HfO2 (Pca21), N–Sr complex (N_O–Sr_Hf), charge 0, spin 1/2, on the O site with 3 Hf at a mean 2.10 Å, about C1 symmetry, nucleus: Sr with 7 O at 2.34 to 2.92 Å and 1 N at 2.71 Å, part of the defect, 2.71 Å from the atom with the most spin; HSE06 (remark: the electron may be partly the host's own); ⁸⁷Sr quadrupolar coupling constant C_Q: 84.9 MHz; EFG asymmetry parameter η: 0.83; integrated spin magnetization in the atom's Voronoi volume: 0.002 electrons; d-projected spin magnetization within the atom's PAW sphere: 0.001 electrons